First-principles data

PBEsol on r²SCAN geometries run on Au-Al compound AuAl₂ (Fm3̄m), Ta diffusion by exchange with a vacancy, on Al's site, paired with a vacancy of Al (remark: the same calculation in r2SCAN missed its lab check) finished: E_a for diffusion at constant c_v = 1.10 eV
r2SCAN run on tantalum aluminum carbide Ta₂AlC (P6₃/mmc), Ca diffusion by exchange with a vacancy, starting from Ca on Al's site and a vacancy of Al, whose lowest pair has Ca moved to Ta's site (remark: this method missed its lab check; an upper bound) finished: E_a for diffusion at constant c_v = 0.85 eV
optB86b-vdW on r²SCAN geometries run on Mo-Al compound Mo₃Al (Pm3̄n), Si diffusion by exchange with a vacancy, starting from Si on Mo's site and a vacancy of Mo, whose lowest pair has Si moved to Al's site (remark: the same calculation in r2SCAN missed its lab check; an upper bound) finished: E_a for diffusion at constant c_v = 1.54 eV
PBEsol on r²SCAN geometries run on nickel silicide NiSi₂ (Fm3̄m), Cu diffusion by exchange with a vacancy, on Ni's site, paired with a vacancy of Ni (remark: the same calculation in r2SCAN missed its lab check; an upper bound) finished: E_a for diffusion at constant c_v = 3.07 eV
PBEsol on r²SCAN geometries run on molybdenum phosphide MoP (P6̄m2), Ca diffusion by exchange with a vacancy, on Mo's site, paired with a vacancy of Mo (remark: the same calculation in r2SCAN missed its lab check; a structure wasn't relaxed in its final electronic state) finished: E_a for diffusion at constant c_v = 3.86 eV
RPBE on r²SCAN geometries run on Ir-Al compound IrAl (Pm3̄m), Sc diffusion by exchange with a vacancy, on Ir's site, paired with a vacancy of Ir (remark: the same calculation in r2SCAN missed its lab check; may not be converged with the cell's size; an upper bound) finished: E_a for diffusion at constant c_v = 4.21 eV
PBEsol on r²SCAN geometries run on zirconium nitride ZrN (Fm3̄m), Be diffusion by exchange with a vacancy, on N's site, paired with a vacancy of N (remark: the same calculation in r2SCAN missed its lab check) finished: E_a for diffusion at constant c_v = 2.92 eV
RPBE on r²SCAN geometries run on Ru-Ti compound RuTi (Pm3̄m), Ca diffusion by exchange with a vacancy, on Ti's site, paired with a vacancy of Ti (remark: the same calculation in r2SCAN missed its lab check; may not be converged with the cell's size; an upper bound) finished: E_a for diffusion at constant c_v = 2.43 eV
optB86b-vdW on r²SCAN geometries run on WC (P-6m2), V migration by the vacancy mechanism, on W's site, paired with a vacancy of W (remark: the same calculation in r2SCAN missed its lab check) finished: E_a for diffusion at constant c_v = 3.57 eV
r2SCAN run on niobium boride NbB₂ (P6/mmm), Mg diffusion by exchange with a vacancy, on Nb's site, paired with a vacancy of Nb (remark: this method missed its lab check; the ideal crystal is unstable in this method) finished: E_a for diffusion at constant c_v = 6.19 eV
RPBE on r²SCAN geometries run on Ni-Al compound Ni₂Al₃ (P3̄m1), Hf diffusion by exchange with a vacancy, on Al's site, paired with a vacancy of Al (remark: the same calculation in r2SCAN missed its lab check; an upper bound) finished: E_a for diffusion at constant c_v = 0.50 eV
r2SCAN run on titanium carbide TiC (Fm3̄m), Rh diffusion by exchange with a vacancy, on Ti's site, paired with a vacancy of Ti (remark: this method missed its lab check; an upper bound; a lower path may be missing) finished: E_a for diffusion at constant c_v = 4.45 eV